Computed values

When a freestanding HfO2 membrane with (100) faces and 6 cation layers, derived from the polar oIII polymorph (Pca2_1) (polar axis c, 1×2 cell, bare, doped with 1 Nb for Hf and 1 N for O per 51 Å² cell, dopants in the second cation layer) is calculated with PBEsol on r2SCAN+rVV10 geometries (remark: the same calculation in r2SCAN+rVV10 missed its lab check; the doped film is only metastable; the doped film is only metastable with the dopants in the middle), the segregation energy from the film's middle (negative if favorable) is -0.166 eV per Nb.